Simulation summary

With DFT (r2SCAN), we obtain for Y2ScAlO [P4/mmm] a B_0 of 94 GPa. Calculations on C9H18O5 [P2_1] with hybrid DFT (HSE06) yield a calculated energy band gap of 6.8 eV.